Simulation summary

We ran r²SCAN+U on CaCr4(PO4)4 in P1 and found that its electrons per atom (filled shells, Cr 3d) is 4.2, its band centre from the valence band top (filled shells, Cr 3d) is -2.71 eV, its electrons per atom (filled shells, P 3p) is 1.0, its band centre from the valence band top (filled shells, P 3p) is -7.47 eV, its electrons per atom (filled shells, O 2p) is 5.0 and its band centre from the valence band top (filled shells, O 2p) is -5.25 eV.
We ran r2SCAN meta-GGA on Sc2NiPt in P4/mmm and found that its energy of formation is -0.89 eV/atom.
When Mg4HfIn7 in P-3m1 is calculated with r2SCAN meta-GGA, the states at Fermi level with spin-orbit coupling is 0.46 per eV per atom.
We ran r2SCAN meta-GGA on Sc4Bi2N in I4/mmm and found that its site moments (N) is -0.04 μB.
When Ba3LaCd4 in P4/mmm is calculated with r2SCAN meta-GGA, the states at the Fermi level is 0.62 per eV per atom.
When NaPtIrO6 in P-31c is calculated with r2SCAN meta-GGA, the net moment is 0.00 μB/atom.
We ran r²SCAN+rVV10 on Rb4Cu3Cl10 in I4/mmm and found that its shear modulus is 13.6 GPa, its Young's modulus is 36.1 GPa, its Poisson ratio is 0.33, its density is 3.61 g/cm³, its hydrostatic bulk modulus is 35.5 GPa and its universal anisotropy index is 0.85.
When Tl3Mg2Br7 in Cmmm is calculated with r²SCAN shifted to the HSE06 gap+SOC, the refractive index at long wavelengths is 2.06, the electronic permittivity is 4.25, the refractive index at 589 nm is 2.14, the birefringence at long wavelengths is 0.036, the birefringence at 589 nm is 0.045 and the Abbe number is 18.
We ran r²SCAN+SOC on Li2C2 in Immm and found that its valence spin splitting is 0.00 meV, its valence spin splitting coefficient α is 0.00 eV Å, its conduction spin splitting is 0.00 meV and its conduction spin splitting coefficient α is 0.00 eV Å.
When Ba3CrO6 in Cmc2_1 is calculated with r2SCAN meta-GGA, the electrons per atom (filled shells, Ba 5p) is 5.9, the band centre from the valence band top (filled shells, Ba 5p) is -10.92 eV, the electrons per atom (filled shells, Cr 3d) is 3.9, the band centre from the valence band top (filled shells, Cr 3d) is -5.67 eV, the electrons per atom (filled shells, O 2p) is 5.0 and the band centre from the valence band top (filled shells, O 2p) is -2.95 eV.
We ran r2SCAN meta-GGA on YPt3Zn2 in P6_3/mmc and found that its field gradient Vzz (Y) is -2.98 ×10²¹ V/m², its field gradient's asymmetry (Y) is 0.00, its field gradient Vzz (Zn) is 3.10 ×10²¹ V/m², its field gradient's asymmetry (Zn) is 0.00, its quadrupole coupling size (Zn) is 9.16 MHz and its highest NQR line (Zn) is 2.75 MHz.
We ran r2SCAN meta-GGA on Cs2RbRhF6 in Fm-3m and found that its nearest neighbours (Rh–F) is 1.99 Å, its nearest neighbours (Rb–F) is 2.64 Å and its nearest neighbours (Cs–F) is 3.29 Å.